Simulation summary

a bilayer of α-In2Se3-type In2S3 (fourfold side down) on α-In2Se3-type In2S3 (fourfold side up) sliding from AcBbA BcCaB to AcBbA CaAbC stacking, at +2% biaxial strain, sites lettered from the bottom, anions in capitals
functional: r2SCAN+rVV10
remark: not checked against measurements; a layer's own planes slip at some shifts, so it may keep its form only by symmetry; a change to the β form may be easier than sliding
barrier height along the sliding path: 23.84 meV per unit cell
barrier height per unit area along the sliding path: 1.769 meV/Å^2

parallel-aligned 2L GaS under interlayer sliding from AbbA-BccB to AbbA-CaaC stacking, vertical pressure Pz = 1 GPa, site labels in bottom-up order, uppercase anions
functional: optB86b-vdW
remark: not checked against measurements; this method probably binds layers somewhat too strongly
barrier height along the sliding path: 21.22 meV per unit cell
barrier height per unit area along the sliding path: 1.899 meV/Å^2

bilayer of GaSe-type GaInSe2 (Se-Ga-In-Se from the bottom) sliding from AbbA BaaB to AbbA CbbC stacking, atomic planes listed from the bottom, A/B/C for anions and a/b/c for cations
functional: r2SCAN+rVV10
remark: not checked against measurements; rough, as the fitted sliding curve is poor
sliding barrier per unit cell out of AbbA BaaB stacking: 16.13 meV per unit cell
sliding barrier per area (out of AbbA BaaB stacking): 1.242 meV/Å²
interlayer sliding barrier from the AbbA CbbC stacking: 14.51 meV per unit cell

bilayer of WSiGeN4 (N-Si-N-W-N-Ge-N from the bottom) sliding from AbBcBbA BaAcAaB to AbBcBbA CbBaBbC stacking, atomic planes listed from the bottom, A/B/C for anions and a/b/c for cations
functional: r2SCAN+rVV10
remark: not checked against measurements
sliding barrier (out of AbBcBbA CbBaBbC stacking): 1.15 meV per unit cell
peak interlayer shear stress (out of AbBcBbA BaAcAaB stacking): 1257 MPa

parallel bilayer of CdI2-type ZnBr2 on SnS2 sliding from AbC AbC to AbC BcA stacking, stacking written from the bottom layer up, anion sites capitalized, lattice mismatch fully accommodated by strain
functional: r2SCAN+rVV10
remark: not checked against measurements
barrier for layer sliding away from the AbC AbC registry: 13.67 meV per unit cell
sliding barrier normalized by interface area, out of AbC AbC stacking: 1.165 meV/Å^2
interlayer sliding barrier out of the AbC BcA stacking: 10.81 meV per unit cell